crystal  space group  theory  peak figure of merit with electrons at 900 K for the lattice scaled from 300 K
ScIn3S6  R3  derived from AMSET without the carriers' screening of phonons (r2SCAN's bands fitted to HSE06's, with spin-orbit coupling), and from the phonons' Boltzmann equation (r2SCAN+rVV10)  0.342
Mg5Se4S  Immm, orthorhombic  derived from AMSET without the carriers' screening of phonons (r2SCAN's bands fitted to HSE06's, with spin-orbit coupling), and from the phonons' Boltzmann equation (r2SCAN)  0.317
strontium copper oxide (Sr4Cu2O7)  P21/c, monoclinic  derived from AMSET without the carriers' screening of phonons (r2SCAN's bands fitted to HSE06's, with spin-orbit coupling), and from the phonons' Boltzmann equation (r2SCAN+U)  0.0372
lead tin oxide (PbSnO3)  R-3, rhombohedral  derived from AMSET without the carriers' screening of phonons (r2SCAN's bands fitted to HSE06's, with spin-orbit coupling), and from the phonons' Boltzmann equation (r2SCAN+rVV10)  0.228